Calculated properties

DFT (r2SCAN) run on Cs2NaCoC6N6 in Fm-3m, +1.2% biaxial strain in the (001) plane finished: energy relative to the unstrained cell = 0.817 meV/atom, mean in-plane stress, positive in tension = 0.714 GPa
PET-OMat-S (machine-learned potential) run on Ba8Sn3GeP8 in P1, -1.6% biaxial strain in the (001) plane finished: energy relative to the unstrained cell = 3.495 meV/atom, mean in-plane stress, positive in tension = -1.134 GPa
DFT (r2SCAN) run on rhombohedral Ag3O2 in R-3m, No. 166 finished: density of states within about 0.2 eV of the Fermi level = 0.794 states/eV per atom, shear modulus (Hill average) = 6.11 GPa, Young's modulus (Hill average) = 17.54 GPa, elastic constant C11 = 53.51 GPa, elastic constant C12 = 43.48 GPa, elastic constant C13 = 36.08 GPa
DFT (PBEsol) run on hexagonal PbCoNb in P-62m, No. 189 finished: magnetic moment = 0.1 μB per atom
r2SCAN+rVV10 run on MnPb3O8 in R-3m finished: volume = 13 Å³ per atom
PET-OMat-S (machine-learned potential) run on orthorhombic Ga3Rh3Fe3Ti2Hf in Imm2, No. 44 finished: lowest optical phonon at the zone centre (negative if imaginary) = 113.8 cm⁻¹
DFT (r2SCAN) run on SnV2S5Te in P3m1 finished: magnetic moment = 0.2 μB per atom
DFT (PBEsol) run on tetragonal CoIr2W in I4/mmm, No. 139 finished: formation energy = -0.2 eV per atom
DFT (r2SCAN) run on Sr2AgBi in P4/mmm, started as P4/mmm (form 1) finished: density of states within about 0.2 eV of the Fermi level = 0.495 states/eV per atom, mean Fermi velocity = 6.700 10⁵ m/s
r2SCAN+D3(BJ) run on monoclinic C7H3F2As in P2_1/m, No. 11, external pressure of 4 GPa finished: volume = 11 Å³ per atom
TASK run on cubic InMoF6 in Fm-3m, No. 225 finished: largest spin moment on one atom = 2.725 μB
hybrid DFT (HSE06) run on tetragonal Co4Sc5Sb in P4/mmm, No. 123, antiferromagnetic order between adjacent (110) planes finished: density of states within about 0.4 eV of the Fermi level = 0.421 states/eV per atom, largest spin moment on one atom = 1.517 μB
DFT (PBEsol) run on orthorhombic InKS2 in Pna2_1, No. 33 finished: formation energy = -0.9 eV per atom
TASK run on tetragonal SnAlAuSe4 in I-4, No. 82 finished: electron effective mass = 0.20 electron masses
DFT (PBEsol) run on FeGaIn in Pmmm, no spin finished: volume = 17 Å³ per atom
DFT (PBEsol) run on tetragonal ZnNa2SiS4 in I-4, No. 82, external pressure of 2 GPa finished: elastic constant C44 = 21.54 GPa